NiAl (CsCl prototype), Σ3 (112)[11̄0] symmetric tilt grain boundary, Mg on Al site, substitutional at the most compressed Al site, one solute per 0.80 nm²; r2SCAN (remark: not checked against measurements); ΔE_seg from a substitutional site in bulk NiAl (negative = attractive): 0.00 eV